Computed values

We ran DFT-r2SCAN on the (111) surface of CuIrF6 (P-1) (ending in half a plane of F over 2 F and CuIr) and found that its energy of the lowest unoccupied surface state below the CBM is 0.16 eV and its tensile surface stress τ averaged over in-plane directions is 0.9 N/m.
We ran DFT-HSE06 on a spinel FeRh2S4(111) slab (Fe termination above 3 S, from the bulk band edges) and found that its E_vac − E_VBM is 7.20 eV.
We ran DFT-HSE06 on an anti-Ruddlesden–Popper Ca4As2O(101) slab (a half layer of CaO termination above Ca, from the bulk band edges) and found that its E_vac − E_VBM is 2.99 eV.
When a monoclinic FeRuO4(10-1) slab (No. 14) (2 O termination above FeRu) is calculated with DFT-r2SCAN, the O surface-atom displacement along the outward normal, referenced to the slab center is 0.07 Å.